First-principles data

According to a mean-field microkinetic model on RPBE//rev-vdW-DF2 (worse than guessing on published processes), Mo thermal ALD on Mo(110) with Mo(CH2CHCH2)4 as the precursor and H2O as the co-reactant (doses: 10 Pa for 2 s then 100 Pa for 10 s, with 5 s purges) (remark: this model missed its lab check; the precursor already loosens a ligand as it lands; the model has no sink for the precursor's carbon, so any that stays limits growth; saturation is unsure, as dense layers rebuild the surface; no growth of Mo, with solid Mo2C favoured; that may be false, as this functional puts deposition too far uphill) has a net Mo GPC at 400 °C of 0.051 atoms/nm². At the a mean-field microkinetic model on rev-vdW-DF2 (worse than guessing on published processes) level, thermal ALD of Mo3Si on Si-terminated Mo3Si(110) from Mo(C6H6)2, then SiCl4, then H2 (doses: 10 Pa for 2 s then 100 Pa for 10 s then 100 Pa for 10 s, with 5 s purges) (remark: this model missed its lab check; the model has no sink for the precursor's carbon, so any that stays limits growth; some by-products' volatility is assumed; self-limited growth, with solid C favoured) shows a net Mo GPC at 400 °C of 1.2 atoms/nm² and a net Si GPC at 400 °C of 0.54 atoms/nm². At the a mean-field microkinetic model on RPBE//rev-vdW-DF2 (worse than guessing on published processes) level, MoSi2 growth on Si-terminated h-MoSi2(10-11) by thermal ALD with sequential MoF6 and SiH4 pulses (doses: 10 Pa for 2 s then 100 Pa for 10 s, with 5 s purges) (remark: this model missed its lab check; some by-products' volatility is assumed; saturation is unsure, as dense layers rebuild the surface; self-limited growth, off the film's composition) shows a net Mo GPC at 200 °C of 0.18 atoms/nm² and a net Si GPC at 200 °C of 0.059 atoms/nm².